DFT results

amorphous InGaZnO4 of low density (5.53 g/cm³), O atom (bonded to 2 In and 1 Zn; to 3 In and 1 Zn without the defect; 3.77 Å from the defect) at an O vacancy holding one H (charge -1; as H on metal; the missing O was bonded to 2 In and 1 Ga; nearest metals In at 1.9 Å, Ga at 1.9 Å, In at 2.1 Å, Zn at 3.9 Å and Zn at 3.9 Å) / HSE06 on r²SCAN geometries (remark: such values missed their lab check; a learned potential made the glass; metals trap two of the electrons, and in HSE06 such forms are almost never as stable as charge +1) / ¹⁷O NMR quadrupolar coupling parameter C_Q: 5.87 MHz